DFT results

LaYAsTe in P2₁/m by PBE => calculated band gap 0.00 eV
LiYF4 in P4/nbm by r2SCAN0 => calculated band gap 11.01 eV [lab value: LiYF4 (scheelite, I41/a): band gap = 10.0 eV]
YOBr (yttrium oxybromide) in P4/nmm by HSE06 => calculated band gap 5.69 eV
ε-FeO(OH) in Pmn21 by PBE => calculated band gap 0.41 eV
NaNbS6 in Cc by r2SCAN => calculated band gap 1.87 eV
K2Cd2InP3 in Amm2 by HSEsol => calculated band gap 1.19 eV
Na₃YBr₆ (sodium yttrium bromide) in P3̄1c by PBE => calculated band gap 4.49 eV
La2LuCl9 in P63 by DD-r2SCANH with spin-orbit coupling => calculated band gap 7.99 eV